{"formula": "GaN", "case": "As–F defect pair (AsN–FN), charge +1, spin 1/2, about C1 symmetry, nucleus: Ga with 3 N at 1.92 to 1.94 Å, 2.9 Å from the atom with the most spin", "xc": "DD-PBE0 on HSE06 geometries", "remark": "this charge is never the stable one; the isotropic part lacks core polarization", "isotropic ⁶⁹Ga hyperfine coupling a [MHz]": 341, "axial ⁶⁹Ga hyperfine coupling b (A∥ = a + 2b) [MHz]": 40.8}